compound, system, theory, remark, result
SiCl/Rh(100), 1.16 nm² cell, RPBE//rev-vdW-DF2, lies above a mixture of thinner and denser layers in rev-vdW-DF2, "adsorbate formation energy, averaged over all adsorbates at 3.4/nm², with respect to SiH₄(g), HCl(g) and H₂(g) -3.01 eV; adsorbate formation energy, averaged over all adsorbates at 5.2/nm², with respect to SiH₄(g), HCl(g) and H₂(g) -3.00 eV"
an adlayer of dmap on Al/Cu-terminated η2-CuAl(001) (axes b < c < a), "1.48 nm² cell, dmap: 1-dimethylamino-2-propoxide", rev-vdW-DF2, not checked against measurements; lies above a mixture of thinner and denser layers in rev-vdW-DF2, "average formation energy per adsorbate at a coverage of 3.4 nm⁻², relative to gas-phase CH₄, H₂O, NH₃ and H₂ 2.91 eV"